| crystal | system | theory | remark | ¹⁷O quadrupolar coupling constant C_Q [MHz] |
|---|---|---|---|---|
| amorphous InGaZnO4 of low density (5.24 g/cm³) | O atom (bonded to 2 In and 2 Zn at 1.98 to 2.19 Å), defect-free, quenched sample 2 | HSE06 on r2SCAN geometries | such values missed their lab check; a learned potential made the glass | -2.25 |